r2SCAN ΔSCF on r2SCAN+rVV10 geometries predicts that a surface Hf atom (bonded to 6 O, and to Cl of the adsorbate; 1.3 Å below the adsorbate-free surface's top heavy atom; one of 3 alike) beside reacted SiMe2Cl2 (split into C2H6ClSi (on Hf and O) and Cl (on Hf)) on pristine monoclinic HfO2(-111) (surface concentration Γ = 0.76 nm⁻²) (remark: its lab check passed, but had no case like this; other products may be lower; less sure for a transition metal in a compound) has a Hf 4f7/2 binding energy shift relative to the substrate peak of 0.14 eV, an initial-state component of the Hf 4f7/2 binding energy shift with respect to the substrate line of 0.11 eV and a final-state relaxation term in BE(Hf 4f7/2) − BE(substrate Hf 4f7/2) of 0.03 eV.